compound; space group; functional; volume [Å³/atom]
orthorhombic WBa2S5; Pnma; r2SCAN+rVV10; 26
monoclinic V3InO8; C2/c; r2SCAN+U; 13